Computed values

Q: What does r²SCAN+rVV10 give for EtOH adsorbed on Si0.5Ge0.5(100)-(2×1), with one H on each dimer atom (coverage 0.82 per nm², intact) (remark: one random arrangement of the alloy)?
A: The shortest nonbonded O···Ge distance between adsorbate O and surface Ge is 3.22 angstrom.